r²SCAN+rVV10//rev-vdW-DF2 gives the reaction Hf(CH3O)(MeCp)2(CH3)* → Hf(MeCp)2(CH3)* + CH3O* on Hf/N-terminated HfN(100) (remark: this method puts whole depositions too far uphill) a reaction energy relative to isolated adsorbed species, without coadsorbate interactions of 0.18 eV. harmonic transition-state theory on RPBE//rev-vdW-DF2 gives the dissociation of IrCl(CO)3* into IrCl(CO)2* and CO* on the Al/Ir-terminated IrAl(110) surface precovered with 15.6 Ir atoms per nm² (simulation cell of 1.02 nm² in the surface plane) (remark: the barrier may be far too high, as the path may not begin at the reactant's lowest pose; may be too fast, as any rise to the separated fragments isn't counted) a log10 of the reaction probability per incident gas molecule at 300 °C of 0.0. r²SCAN with HSE06 band edges gives a Ce_{Sc} center in C-type scandium oxide (at the 8a Wyckoff position with 6 O nearest neighbours, average distance 2.12 Å) (remark: not checked against measurements) an E_ZPL (hole capture, initial charge 0) of 3.53 eV, a lattice reorganization energy λ (h⁺ capture, initial q = 0) of 0.88 eV, an average phonon energy for hole capture in charge state 0 of 72 meV, a lower-bound estimate of the Huang–Rhys parameter S for hole trapping in charge state 0 of 12.2, a classical barrier for nonradiative hole capture in charge state 0 of 2.01 eV and a 300 K emission peak width (FWHM) for capture of a VBM hole by the 0 charge state of 0.63 eV. RPBE//r²SCAN+rVV10 predicts that the reaction Cr(CH3)* + 2 F* → Cr vacancy + CrF2(CH3)(g) at a top Cr atom (originally bonded to 5 F) on five-coordinate site of CrF3(01-12) (lateral cell area of 1.27 nm²) (remark: not checked against measurements; includes a rearrangement of the surface; its electronic state is in doubt) has a ΔE_des of the etch product of 2.62 eV. HSE gives V_{O}–C_{Si} in quartz (silica) in No. 154 (spin state with total moment 1 μB for defect charge +1 and 0 μB for defect charge 0, metastable form of the defect at charge +1) (remark: one charge is never the lowest (negative U); such energies were too low in their lab check) a vertical emission energy for radiative capture of an electron by the defect in charge state +1 of 1.52 eV and a vertical photoionization energy for hole emission from charge state +1 of 6.30 eV. rev-vdW-DF2 gives the dissociation of adsorbed Si3H8 into adsorbed SiH3SiH2SiH2 and adsorbed H on the Si-terminated (111) surface of CoSi2 precovered with 3.4 ethylcyclopentadienyl (EtCp) per nm² (simulation cell of 1.49 nm² in the surface plane) (remark: this method missed its lab check on clean surfaces' barriers; the layer has a lower arrangement that the search missed; the barrier may be too high, as the path starts above the reactants' lowest state) a transition-state energy relative to the adsorbed reactant of 1.91 eV and a transition-state energy relative to the gas-phase reactant of 1.47 eV. rev-vdW-DF2//r²SCAN+rVV10 gives the ligand transfer F* + Ti(NMe2)4 → NMe2* + TiF(NMe2)3, which hands NMe2 to a top Hf atom (originally bonded to 6 F) on (100) facet of HfF4 (lateral cell area of 1.52 nm²) (remark: r2SCAN+rVV10 missed its lab check on barriers; a higher saddle may lie on the way; a lower path may exist; a more strongly bound state lies off this path) an Ea,overall (largest rise from any state to a later one, incl. desorption) of 1.07 eV. harmonic transition-state theory on optB88-vdW//rev-vdW-DF2 predicts that the reaction MoH2(EtCp)2* → MoH(EtCp)2* + H* on Mo(110) precovered with 9.1 O per nm² (simulation cell of 1.75 nm² in the surface plane) (remark: the same calculation in rev-vdW-DF2 missed its lab check on clean surfaces' barriers; may be too fast, as any rise to the separated fragments isn't counted) has a log10 of the reactive sticking probability at 300 °C, assuming no blocking by the layer of 0.0. r²SCAN ΔSCF predicts that a Si atom (bonded to 4 O at 1.57 to 1.67 Å; 3.0 Å from the defect's centre; 4.5 Å into the amorphous SiO2 from the electrode's outer plane) at Mg on Si's site (3.2 Å into the amorphous SiO2 from the electrode's outer plane) in a stack of Mo(110)/a-SiO2/Mo(110) (+1.8 O/nm²) (remark: atoms' shifts narrowly missed their lab check; one small model of the interface; the stack has a lower, rebuilt form; includes a wider rearrangement of the stack; the frozen core made Si's shifts 12% too large in test molecules) has an EB(Si 2p, with defect) − EB(Si 2p, same atom without defect) of -0.60 eV. optB86b-vdW on r²SCAN geometries gives vacancy-assisted Ga migration in molybdenum phosphide in No. 187 (substituting for P, as a complex with a vacant P site) (remark: not checked against measurements; activation energies built on it missed their lab check) an activation energy for migration within the (001) plane of 1.91 eV, an upper bound on the 3D migration barrier of 4.56 eV and a highest transition-state energy among the impurity hops, referenced to the ground-state impurity–vacancy complex of 1.54 eV. HISS + one-dimensional multiphonon theory with HSE06 coupling gives H_{i}–Ge_{Si} in 4H-silicon carbide in No. 186 (at the k site of Si, total magnetic moment 1 μ_B for q = 0 and 0 μ_B for q = -1) (remark: one charge is never the lowest (negative U); the pair isn't bound at some charges; such values missed their lab check badly, and real capture can be far faster) a direct non-radiative multiphonon capture cross-section for electrons at 300 K, defect initially in charge state 0 of 2.5e-19 cm². DD-PBE0 on HSE06 geometries gives Pt_{Si}–Bi_{Si} in diamond cubic silicon in No. 227 (charge 0, spin 1/2, about Cs symmetry, nucleus: Si with 3 Si at 2.34 Å and 1 Bi at 2.63 Å, 4.43 Å from the atom with the most spin) (remark: the ground state is unsure; the isotropic part lacks core polarization) a ²⁹Si isotropic hyperfine coupling constant of -15.3 MHz and an axial component b of the ²⁹Si hyperfine tensor (A∥ = a + 2b) of -7.81 MHz. r²SCAN ΔSCF gives Y_{Ti}–Mg_{Ti} in anatase titanium dioxide (charge -1, atom: Y with 6 O at 2.12 to 2.27 Å, part of the defect) (remark: such values missed their lab check, which had only other elements) an Y 3d BE shift referenced to the yttrium-on-titanium defect with charge -1 of 0.78 eV, an initial-state Y 3d binding-energy shift with respect to the Y_Ti defect with charge -1 of 0.82 eV and a final-state contribution to the Y 3d core-level shift relative to Y on the Ti site in charge state -1 of -0.04 eV. r²SCAN predicts that vanadium replacing Al in ordered Ga0.75Al0.25P in No. 215 (ordered alloy) has a number of unpaired spins in charge state +1 of 1, a number of unpaired spins in charge state 0 of 2, a number of unpaired spins in charge state -1 of 3, a local magnetic moment on the V atom in charge state +1, within its PAW sphere of 1.14 μ_B, a local magnetic moment on the V atom in charge state 0, within its PAW sphere of 1.84 μ_B and a local magnetic moment on the V atom in charge state -1, within its PAW sphere of 2.26 μ_B. PBEsol on HSE06 geometries predicts that a Ti_{C} center in carbon in No. 227 (charge +1, spin 1/2, about C1 symmetry, nucleus: C with 4 C at 1.53 to 1.55 Å, 3.63 Å from the atom with the most spin) has an isotropic HFCC for ¹³C of 2.36 MHz, a ¹³C anisotropic hyperfine parameter b (A∥ = a + 2b) of 1.64 MHz and a Voronoi spin population of the atom of 0.011 electrons. HSE predicts that N on O's site in monoclinic ZrO2 in P21/c (on the O site with 3 Zr neighbours at a mean 2.09 Å, net spin 1 μB at charge +2 and 0 μB at charge +1, in a metastable form at charge +2) (remark: one charge is never the lowest (negative U); the host also self-traps holes; such energies were too low in their lab check) has a vertical emission energy for radiative capture of a hole by the defect in charge state +1 of 0.39 eV and a vertical photoionization energy for hole emission from charge state +2 of 3.00 eV. r²SCAN+rVV10 on rev-vdW-DF2 geometries gives an ordered monolayer of the sulfonic acid C6H6O3S (R-SO3H → RSO3* + ½ H2, R = phenyl) on bare Au(111) surface (areal density 3.92 nm⁻², 2-molecule supercell) (remark: not checked against measurements; without the herringbone reconstruction) a reaction energy per molecule relative to the uncoated surface and gas-phase molecules (negative = favorable) of -0.60 eV and a bare-substrate work function of 5.30 eV. r²SCAN with semicore states predicts that an O atom (bonded to 3 In at 2.11 to 2.27 Å) in amorphous indium gallium zinc oxide with an atomic ratio of In:Ga:Zn = 10:1:1 (sample 7, generated by quenching, no defect introduced) (remark: such values missed their lab check; a learned potential made the glass) has a ¹⁷O quadrupole coupling constant (C_Q) of -3.12 MHz. RPBE on r²SCAN+rVV10 geometries predicts that single Y adatom on a free-standing pristine 1T-SnS2 monolayer (remark: the same calculation in r2SCAN+rVV10 missed its lab check; may not be converged; a lower state that displaces an atom of the sheet isn't counted) has an Eb at the lowest-energy site, relative to the free atom (positive = bound) of 5.23 eV. HSE gives a near-interface Ge vacancy in SiO2/Si0.5Ge0.5(001) (Si0.5Ge0.5 pseudomorphic to Si) (2.0 Å deep in Si0.5Ge0.5 from interface 2, site coordinated by 1 Ge and 3 Si) (remark: one site in one model; the defect moves or rebonds away from this site) a M_tot (spin) for charge state 0 of 0.00 μ_B and a d(Si–Si), shortest across the vacancy in the 0 charge state of 2.38 angstrom. HSE gives a vacant O site with 2 N occupying 2 adjacent O sites, near the amorphous HfO2/amorphous SiO2 interface (0.3 Å from interface 1 on the amorphous HfO2 side) (remark: one site in one model; involves a charge at which two N have bonded as N2 or its anion; the defect moves or rebonds away from this site; this method missed its lab check) a Fermi contact coupling of 14N at the atom carrying the most spin, charge state +5 of 16.5 MHz. RPBE predicts that a lone Bi adatom at a square-microfaceted A step on Rh(111) has an adsorption energy difference between the foot of the step and the terrace (step minus terrace, negative if the step is favored) of -0.757 eV. HSE gives the P21/c monoclinic phase of HfO2 with Ba dopants on 6.25% of cation sites and Nb co-dopants on 12.5% (cell and ions relaxed to zero stress, single Hf26Nb4Ba2O64 SQS cell) (remark: not checked against measurements) a pseudocubic short-axis length of 5.149 angstrom, an intermediate pseudocubic lattice constant of 5.197 angstrom and a longest pseudocubic lattice constant of 5.417 angstrom. HSE predicts that Sn_{Hf}–In_{Hf} in monoclinic hafnium oxide in No. 14 (charge 0, spin 1/2, about C1 symmetry, nucleus: O with 3 Hf at 2.04 to 2.19 Å, 2.68 Å from the atom with the most spin) (remark: a lower, rearranged state exists) has an isotropic hyperfine parameter a for ¹⁷O of -12.0 MHz, an anisotropic ¹⁷O hyperfine coupling constant b (A∥ = a + 2b) of -10.7 MHz, a Voronoi spin population of the atom of 0.060 electrons, a s-projected spin magnetization within the atom's PAW sphere of 0.002 electrons and a p contribution to the site's PAW-sphere spin magnetisation of 0.055 electrons.